Q: What does MACE-MPA-0 (machine-learned potential) give for Cs$_{5}$AgO$_{2}$Te in P4/mmm?
A: The lowest q = 0 optical phonon frequency ν$_{opt}$ (minus sign if imaginary) is 25.28 cm⁻¹.

Task: estimate the PET-OMat-S (machine-learned potential) result for ZrMoSi in I4/mmm.
Answer: lowest q = 0 optical phonon frequency ν$_{opt}$ (minus sign if imaginary) 136.3 cm⁻¹

Task: estimate the SevenNet-0 (machine-learned potential) result for Mg$_{2}$TaN$_{3}$ in C2/m.
Answer: lowest q = 0 optical phonon frequency ν$_{opt}$ (minus sign if imaginary) 42.66 cm⁻¹

Q: What does SevenNet-l3i5 (machine-learned potential) give for PdSi$_{3}$P$_{4}$ in I$\bar{4}$2m?
A: The lowest q = 0 optical phonon frequency ν$_{opt}$ (minus sign if imaginary) is 56.15 cm⁻¹.

Task: estimate the DFT (PBEsol) result for TaTi5Co2 in P-4m2.
Answer: lowest q = 0 optical phonon frequency ν$_{opt}$ (minus sign if imaginary) 105.2 cm⁻¹

Q: What does MACE-MPA-0 (machine-learned potential) give for Ti$_{3}$MoCu$_{4}$ in R$\bar{3}$m?
A: The lowest q = 0 optical phonon frequency ν$_{opt}$ (minus sign if imaginary) is 70.48 cm⁻¹.

Task: estimate the r2SCAN+D3(BJ) result for C$_{6}$H$_{6}$N$_{2}$O$_{2}$Te in P$\bar{1}$.
Answer: lowest q = 0 optical phonon frequency ν$_{opt}$ (minus sign if imaginary) 34.03 cm⁻¹

Q: What does PET-OMAD-S (machine-learned potential) give for Zn7MgSe7Te in P3m1?
A: The lowest q = 0 optical phonon frequency ν$_{opt}$ (minus sign if imaginary) is 21.08 cm⁻¹.

Task: estimate the SevenNet-0 (machine-learned potential) result for BaCuF$_{6}$ in R$\bar{3}$m.
Answer: lowest q = 0 optical phonon frequency ν$_{opt}$ (minus sign if imaginary) -36.64 cm⁻¹

In experiments on MgS (Fm-3m), the refractive index is 2.268 (at 589 nm, 298 K). In experiments on MgS (rock salt, Fm-3m), the electronic permittivity is 5.1.
Q: What does DFT (PBEsol) give for magnesium sulphide (MgS) in P6$_{3}$mc?
A: The lowest q = 0 optical phonon frequency ν$_{opt}$ (minus sign if imaginary) is 42.95 cm⁻¹, the ε$_{∞}$ (isotropic average) is 4.118, the zero-frequency electronic refractive index (directional average) is 2.029 and the birefringence (n$_{e}$ − n$_{o}$) is 0.009.

Q: What does SevenNet-l3i5 (machine-learned potential) give for NbCrSi$_{3}$C$_{5}$ in P3m1?
A: The lowest q = 0 optical phonon frequency ν$_{opt}$ (minus sign if imaginary) is 66.88 cm⁻¹.

Task: estimate the PET-OMat-S (machine-learned potential) result for Ti$_{4}$VN$_{4}$ in I4/m.
Answer: lowest q = 0 optical phonon frequency ν$_{opt}$ (minus sign if imaginary) 187.3 cm⁻¹

Task: estimate the MACE-MPA-0 (machine-learned potential) result for FeIr$_{4}$Al$_{3}$ in P4/mmm.
Answer: lowest q = 0 optical phonon frequency ν$_{opt}$ (minus sign if imaginary) 96.59 cm⁻¹

Task: estimate the MACE-MPA-0 (machine-learned potential) result for Ta$_{3}$SiC in Cmcm.
Answer: lowest q = 0 optical phonon frequency ν$_{opt}$ (minus sign if imaginary) 79.87 cm⁻¹

Task: estimate the SevenNet-0 (machine-learned potential) result for Hf$_{3}$NbO$_{8}$ in Cmmm.
Answer: lowest q = 0 optical phonon frequency ν$_{opt}$ (minus sign if imaginary) -175.8 cm⁻¹

Task: estimate the SevenNet-l3i5 (machine-learned potential) result for Co$_{5}$Mo$_{3}$ in P4/mmm (remark: not the ground state; doubtful: it relaxed to a cell whose proportions differ from the given one's by over 8%).
Answer: lowest q = 0 optical phonon frequency ν$_{opt}$ (minus sign if imaginary) 63.53 cm⁻¹

Task: estimate the DFT (PBEsol) result for Ta$_{3}$Mn$_{2}$Ag in P4/mmm.
Answer: lowest q = 0 optical phonon frequency ν$_{opt}$ (minus sign if imaginary) 69.38 cm⁻¹

Task: estimate the DFT (PBEsol) result for V$_{2}$FeGaN in P4/mmm.
Answer: lowest q = 0 optical phonon frequency ν$_{opt}$ (minus sign if imaginary) 100.2 cm⁻¹

Task: estimate the r2SCAN meta-GGA result for antiperovskite Ba3SnO in Pm-3m.
Answer: lowest q = 0 optical phonon frequency ν$_{opt}$ (minus sign if imaginary) 44.13 cm⁻¹

Task: estimate the PET-OMat-S (machine-learned potential) result for CsNaHgBi in R3m.
Answer: lowest q = 0 optical phonon frequency ν$_{opt}$ (minus sign if imaginary) 20.73 cm⁻¹

Q: What does MACE-MPA-0 (machine-learned potential) give for Bi$_{2}$Sb$_{2}$Se$_{3}$Te$_{3}$ in Pm?
A: The lowest q = 0 optical phonon frequency ν$_{opt}$ (minus sign if imaginary) is 24.75 cm⁻¹.

Task: estimate the MACE-MPA-0 (machine-learned potential) result for Al$_{5}$N$_{4}$P in I$\bar{4}$m2.
Answer: lowest q = 0 optical phonon frequency ν$_{opt}$ (minus sign if imaginary) 135.7 cm⁻¹

Q: What does rVV10 give for C4H11NO2 in P21/c (at 1.5 GPa)?
A: The lowest q = 0 optical phonon frequency ν$_{opt}$ (minus sign if imaginary) is 70.48 cm⁻¹.

Task: estimate the EAM (force field) result for FePtPd$_{14}$ in Amm2.
Answer: lowest q = 0 optical phonon frequency ν$_{opt}$ (minus sign if imaginary) 60.98 cm⁻¹